Computed values

| compound | symmetry | case | theory | remark | classical barrier for hole capture at charge state +1 (configuration-coordinate diagram) [eV] | non-radiative hole-capture barrier by Marcus theory, starting from charge state +1 [eV] |
|---|---|---|---|---|---|---|
| α-Al2O3 | R-3c | La on Al's site, net spin 2 μB at charge +2 and 1 μB at charge +1 | r2SCAN | the carrier changes its orbital on the way; one charge would lose its carrier to a band; such barriers missed their lab check, and real ones can be far lower | 0.23 | 0.22 |